We ran r2SCAN (on a learned potential's structures, which DFT didn't relax again where its forces were small, with any size correction from that potential's own relaxations) on Ge1 Hf3 O8 (I-42m) (ion: Cu, by: interstitial, directions: 1) and found that its diffusion barrier of interstitial copper along the most favourable path is 1.14 eV.
When GaAl3O6 (Cm) is calculated with r2SCAN (on a learned potential's structures, which DFT didn't relax again where its forces were small, with any size correction from that potential's own relaxations), the diffusion barrier of interstitial copper along the most favourable path is 0.13 eV.
We ran r2SCAN (on a learned potential's structures, which DFT didn't relax again where its forces were small, with any size correction from that potential's own relaxations) on Al3 O6 V1 (R3) (ion: Cu, by: interstitial, directions: 1) and found that its diffusion barrier of interstitial copper along the most favourable path is 1.18 eV.
When Ge1 Ni1 O3 (R-3) (ion: Cu, by: interstitial, directions: 1) is calculated with r2SCAN (on a learned potential's structures, which DFT didn't relax again where its forces were small, with any size correction from that potential's own relaxations), the diffusion barrier of interstitial copper along the most favourable path is 1.45 eV.
When SiC (Pbca) (ion: Cu, by: interstitial, directions: 1) is calculated with r2SCAN (on a learned potential's structures, which DFT didn't relax again where its forces were small, with any size correction from that potential's own relaxations), the diffusion barrier of interstitial copper along the most favourable path is 1.41 eV.
When O3 Rh1 Sc1 (R-3) (ion: Cu, by: interstitial, directions: 1) is calculated with r2SCAN (on a learned potential's structures, which DFT didn't relax again where its forces were small, with any size correction from that potential's own relaxations), the diffusion barrier of interstitial copper along the most favourable path is 0.95 eV.
When brownmillerite C2A (ion: Cu, by: interstitial, directions: 1) is calculated with r2SCAN (on a learned potential's structures, which DFT didn't relax again where its forces were small, with any size correction from that potential's own relaxations), the diffusion barrier of interstitial copper along the most favourable path is 0.44 eV.
We ran r2SCAN (on a learned potential's structures, which DFT didn't relax again where its forces were small, with any size correction from that potential's own relaxations) on Ac2 O9 Ti3 (P-3m1) (ion: Cu, by: interstitial, directions: 1) and found that its diffusion barrier of interstitial copper along the most favourable path is 4.04 eV.
When O4 Pa1 Sm1 (Fd-3m) (ion: Cu, by: interstitial, directions: 1) is calculated with r2SCAN (on a learned potential's structures, which DFT didn't relax again where its forces were small, with any size correction from that potential's own relaxations), the diffusion barrier of interstitial copper along the most favourable path is 2.73 eV.
When Ba3 O12 Sc2 Te2 (P4_2/mcm) is calculated with r2SCAN (on a learned potential's structures, which DFT didn't relax again where its forces were small, with any size correction from that potential's own relaxations) (remark: here with no correction for the supercell's size), the diffusion barrier of interstitial copper along the most favourable path is 0.44 eV.
When O12 V4 Y3 (P2_1) (ion: Cu, by: interstitial, directions: 1) is calculated with r2SCAN (on a learned potential's structures, which DFT didn't relax again where its forces were small, with any size correction from that potential's own relaxations), the diffusion barrier of interstitial copper along the most favourable path is 4.39 eV.
We ran r2SCAN (on a learned potential's structures, which DFT didn't relax again where its forces were small, with any size correction from that potential's own relaxations) on Np3 O8 Th1 (Pm-3m) (ion: Cu, by: interstitial, directions: 1) and found that its diffusion barrier of interstitial copper along the most favourable path is 2.46 eV.
We ran r2SCAN (on a learned potential's structures, which DFT didn't relax again where its forces were small, with any size correction from that potential's own relaxations) on Ca2 Mo1 O5 (C2) and found that its diffusion barrier of interstitial copper along the most favourable path is 0.92 eV.
We ran r2SCAN (on a learned potential's structures, which DFT didn't relax again where its forces were small, with any size correction from that potential's own relaxations) on CrAsO4 (Cmcm) (ion: Cu, by: interstitial, directions: 1) and found that its diffusion barrier of interstitial copper along the most favourable path is 2.39 eV.
When ilmenite-type MgSnO3 (R-3) (ion: Cu, by: interstitial, directions: 1) is calculated with r2SCAN (on a learned potential's structures, which DFT didn't relax again where its forces were small, with any size correction from that potential's own relaxations), the diffusion barrier of interstitial copper along the most favourable path is 1.13 eV.
When normal spinel magnesium aluminium oxide (ion: Cu, by: interstitial, directions: 1) is calculated with r2SCAN (on a learned potential's structures, which DFT didn't relax again where its forces were small, with any size correction from that potential's own relaxations) (remark: here with no correction for the supercell's size), the diffusion barrier of interstitial copper along the most favourable path is 0.18 eV.